First-principles data

AlIn4P3As2 [No. 44], neutral Al antisite on the As site (Al_{As}), 30 atoms per supercell, pure elements as reference
functional: DFT-r2SCAN
defect formation energy: 3.2 eV

Ti3GeC (1 1 0) [No. 63], thickness t = 12.1 Å
functional: DFT (LDA)
remark: doubtful: it includes the strain energy of another functional's geometry
surface energy: 2.9 J/m²

Ir2YB2 (0 1 0) [No. 70], thickness t = 9.2 Å
functional: HSE12
remark: doubtful: it includes the strain energy of another functional's geometry
surface energy: 2.1 J/m²

Al2Ga2P3As [No. 1], neutral As antisite on the P site (As_{P}) (site 5 of 6), 32 atoms per supercell, pure elements as reference
functional: LAK
remark: doubtful: it includes the strain energy of another functional's geometry
defect formation energy: 0.4 eV

FeHfB4 [No. 65], Ga at the B position (Ga_{B}) (site 2 of 3), on 1 of 16 sublattice sites
functional: DFT-PBEsol
density of states within about 0.4 eV of the Fermi level: 0.377 states/eV per atom

NiZr3Hf3Sb2 [No. 157], neutral H interstitial defect (H_{i}), 27 atoms/cell
functional: r2SCAN+SOC
density of states within about 0.4 eV of the Fermi level: 0.607 states/eV per atom

CdMgSTe [No. 25], Sb at the Te position (Sb_{Te}), on 1 of 8 sublattice sites
functional: CAM-B3LYP
remark: doubtful
computed widest gap near the Fermi level: 3.362 eV

Ga3Hf12SiC8 [No. 189], distant dopant pair
functional: rev-vdW-DF2
density of states within about 0.4 eV of the Fermi level: 0.239 states/eV per atom

PdMnP [No. 189]
functional: DFT-r2SCAN
density of states within about 0.4 eV of the Fermi level: 0.585 states/eV per atom
spin polarisation near the Fermi level: -10.78 %
largest spin moment on one atom: 3.135 μB

In3GaAs4 [P-4m2], neutral As vacancy (site 4 of 5), 32-atom cell, from the pure elements
functional: DFT-r2SCAN
defect formation energy: 2.5 eV

In5La3 [No. 63], Ge at the In position (Ge_{In}) (site 3 of 3), on 1 of 20 sublattice sites
functional: r2SCAN+SOC
density of states within about 0.4 eV of the Fermi level: 0.629 states/eV per atom

ordered Mg0.5Zn0.5O [No. 51], Ga at the Zn position (Ga_{Zn}) (site 1 of 2), on 1 of 8 sublattice sites
functional: DFT-PBEsol
substitution energy: 1.2 eV